formula	space group	system	functional	density of states within about 0.4 eV of the Fermi level [states/eV per atom]
BaMgAu2Ga	I-4m2	gold-site cadmium, 1/10 substitution	DFT-r2SCAN	0.529
Sr2CaTaO6	P21/c	-	r2SCAN+SOC	0.992